Al2Ga2P3As (space group Pm), neutral As vacancy (V_{As}), 32-atom simulation cell, with respect to the elemental phases / PET-OMat-S (machine-learned potential) / formation enthalpy 3.2 eV
Sr15Ba (space group P4/mmm), neutral Sr vacancy (V_{Sr}) (site 3 of 7), strontium-rich, 32 atoms/cell / r2SCAN+SOC (remark: doubtful: it includes the strain energy of another functional's geometry) / formation enthalpy 1.2 eV
HgCdMgS3 (space group Cm), neutral Cd antisite on the Mg site (Cd_{Mg}) (site 2 of 2), 24-atom simulation cell, with respect to the elemental phases / PET-OMat-S (machine-learned potential) / formation enthalpy 1.5 eV
Fe3Co2Pd4Ni3 (space group Pmm2), neutral Pd-on-Co antisite (next to 2 Co, 4 Fe and 6 Pd), 48-atom cell, from the pure elements / DFT (r2SCAN) / formation enthalpy -0.3 eV
Al4Pd3Y2Mg (space group P-4m2), neutral Y antisite on the Mg site (Y_{Mg}), 40-atom simulation cell, with respect to the elemental phases / DFT (r2SCAN) / formation enthalpy 0.2 eV
Y3GeC (space group Cmcm), neutral Ge antisite on the C site (Ge_{C}), 30-atom simulation cell, with respect to the elemental phases / DFT-PBEsol / formation enthalpy 0.2 eV
Cd8STe7 (space group Amm2), neutral Te vacancy (V_{Te}) (site 1 of 4), 32-atom simulation cell, with respect to the elemental phases / DFT (r2SCAN) / formation enthalpy 2.7 eV
Ga6AlAs5Sb2 (space group I-4m2), neutral As-on-Sb antisite, 28-atom cell, from the pure elements / DFT-PBEsol / formation enthalpy -0.6 eV
Nb2CN (space group Cmc21), neutral N vacancy, 32-atom cell, from the pure elements / DFT (r2SCAN) / formation enthalpy 3.6 eV
SnAu2Ca5 (space group Fmmm), neutral Sn antisite on the Ca site (Sn_{Ca}) (site 1 of 3), 32-atom simulation cell, with respect to the elemental phases / DFT-PBEsol / formation enthalpy -0.1 eV
Cu2InGaO4 (space group P-3m1), neutral Cu vacancy, 32-atom cell, from the pure elements / DFT (r2SCAN) / formation enthalpy 1.3 eV
YLa2MgO (space group P4/mmm), neutral La antisite on the Mg site (La_{Mg}), 40-atom simulation cell, with respect to the elemental phases / TM (remark: doubtful: it includes the strain energy of another functional's geometry) / formation enthalpy 0.7 eV
CsFeCl4 (space group Pnma), neutral Li interstitial, 24-atom cell, from the pure elements / DFT (r2SCAN) / formation enthalpy -2.2 eV
Pd5Sr2P2 (space group P4/mmm), neutral Sr vacancy (V_{Sr}) (16-fold site), 36-atom simulation cell, with respect to the elemental phases / rev-vdW-DF2 (remark: doubtful: it includes the strain energy of another functional's geometry) / formation enthalpy 3.5 eV
Ga6PAs2Sb3 (space group Cm), neutral Sb antisite on the As site (Sb_{As}) (site 2 of 2), 36-atom simulation cell, with respect to the elemental phases / DFT-PBEsol / formation enthalpy 0.5 eV
Sc3Pd2In4 (space group P-6), neutral Sc-on-In antisite (9-fold site), 27-atom cell, from the pure elements / mBEEF (remark: doubtful: it includes the strain energy of another functional's geometry) / formation enthalpy 1.6 eV
Fe2PtPdNi8 (space group P4/mmm), neutral Ni vacancy (site 3 of 3), 48-atom cell, from the pure elements / DFT-PBEsol / formation enthalpy 1.6 eV
Ge2Si3 (space group Imma), neutral interstitial Si (Si_{i}), germanium-rich, 50 atoms/cell / DFT (LDA) (remark: doubtful: it includes the strain energy of another functional's geometry) / formation enthalpy 3.3 eV
AgMg3Ba2 (space group R-3m), neutral Mg vacancy (V_{Mg}), 24-atom simulation cell, with respect to the elemental phases / PET-OMAD-S (machine-learned potential) / formation enthalpy 0.7 eV
Al2PtHf6 (space group P-62m), neutral H in an interstitial position (H_{i}), 27-atom simulation cell, with respect to the elemental phases / r2SCAN+SOC (remark: doubtful: it includes the strain energy of another functional's geometry) / formation enthalpy -0.8 eV
Al9Ag2Ca3 (space group C2/m), neutral Ca vacancy (V_{Ca}) (12-fold site), 28-atom simulation cell, with respect to the elemental phases / DFT (r2SCAN) / formation enthalpy 2.7 eV
Pd6LuNaO8 (space group Pm-3), neutral Pd vacancy (V_{Pd}), 32-atom simulation cell, with respect to the elemental phases / DFT (r2SCAN) / formation enthalpy 1.4 eV
In3CuAg12 (space group P4/mmm), neutral Ag vacancy (V_{Ag}) (site 1 of 5), 32-atom simulation cell, with respect to the elemental phases / DFT-PBEsol / formation enthalpy 0.8 eV
Pd12Mn3Sb (space group P4/mmm), neutral Pd vacancy (V_{Pd}) (site 1 of 5), 32-atom simulation cell, with respect to the elemental phases / DFT (r2SCAN) / formation enthalpy 1.5 eV